DFT results

gaseous Mn(nacnac)2, nacnac: N,N'-dimethyl-2,4-pentanediiminato | ωB97M-V//PBE0-D3(BJ) | energy of the quartet relative to the sextet 85.1 kJ/mol